Simulation summary

| crystal | theory | result | lab value |
|---|---|---|---|
| orthorhombic perovskite PrCoO₃ | r²SCAN+U | calculated density 7.47 g/cm3; energy relative to competing phases -35 meV/atom | density 7.575 g/cm³ (perovskite, from unit-cell volume) |
| α-SnO | DFT (PBE) | calculated density 5.90 g/cm3; energy relative to competing phases -13 meV/atom; cohesive energy 4.41 eV/atom | density 6.45 g/cm³ (given as specific gravity), cohesive energy 837.1 kJ/mol (atomisation enthalpy at 298 K) |